First-principles data

## CaLuTiO4F (Pnma)
HSE06 results
cell volume per atom: 13.5 Å³ per atom

## As4 Hf5 (C2/m, monoclinic)
r2SCAN results
heat of formation: -0.85 eV/atom

## Cu1 Na1 O4 Y2 (P-3m1, trigonal), Ca(Y)
the study of a defect (r2SCAN, against HSE06's band edges, with one trapped carrier's self-interaction removed) results
defect formation energy at mid-gap under the most favorable growth conditions: -0.82 eV

## N4 Y3 Zr1 (Cmmm, orthorhombic)
r2SCAN+rVV10 results
bulk modulus: 197 GPa

## sodium bismuth disulfide (NaBiS2) (C2/c, monoclinic)
r2SCANh results
cell volume per atom: 24.2 Å³ per atom

## bismuth orthophosphate (BiPO4) (I41/amd, tetragonal)
r2SCAN results
magnetic moment: 0.00 Bohr magnetons per atom

## scheelite-type barium tungsten oxide (I41/a, tetragonal), He(i)
r2SCAN results
binding energy (BE) of one additional He atom: -0.53 eV
change in cell volume induced by one extra helium atom: 3.3 Å^3
change in total magnetization of the cell upon insertion of one He atom: 0.00 μ_B

## Au1 Nb2 Sb2 Si2 (P-4m2, tetragonal)
r2SCAN results
density: 8.23 g/cm³
energy above the lowest-energy combination of other phases: 144 meV/atom
cohesive energy per atom: 4.64 eV/atom
electronic density of states at the Fermi level N(E_F): 0.41 per eV per atom

## Gd1 In17 S9 Se8 Si1 (R3m, rhombohedral)
HSE06 results
theoretical band gap E_g: 0.99 eV

## PbHfO3 (R3c), (11-20) surface
r2SCAN+rVV10 results
surface formation energy: 1.61 J/m²

## Bi1 Ge1 O6 Sb1 (0001) (P312, trigonal)
r2SCAN results
VBM depth below vacuum: 5.53 eV

## Hf1 N1 O3 P1 (P41, tetragonal)
r2SCAN results
shear modulus μ: 107 GPa
elastic modulus (E): 278 GPa

## La5 S5 Se2 (C2/m, monoclinic)
PBEsol results
magnetic moment: 0.00 Bohr magnetons per atom

## Al1 Ca5 Sb1 Si1 (201) (Ima2, orthorhombic)
r2SCAN results
surface formation energy: 0.71 J/m²

## As1 O31 Zr16 (P1, triclinic)
r2SCAN results
remark: the magnetic order is undecided
highest magnetic moment on any atom: 0.30 μ_B
μ_0M: 0.02 T
E(lowest non-FM order) − E(FM): 0.0 meV per magnetic atom

## InBr (Cmcm), (110) surface
r2SCAN+rVV10 results
surface formation energy: 0.26 J/m²